WMoO6 (space group P4/n) (+1% uniaxial strain along [100]) was studied in GGA-PBEsol, where its effective mass of electrons equals 0.24 mₑ.
Mo4S3Se4Te (space group Cm) (+1.6% uniaxial strain along [010], other dimensions held) was studied in PBE+D3(BJ) (remark: doubtful), where its effective mass of electrons equals 0.66 mₑ.
rhombohedral Cu3TeS3Cl (space group R3m) was studied in LAK, where its effective mass of electrons equals 0.41 mₑ.
orthorhombic Mg3Hf2O7 (space group Cmc2_1) ((001) biaxial strain, ε = +1.5%) was studied in r²SCAN, where its effective mass of electrons equals 0.44 mₑ.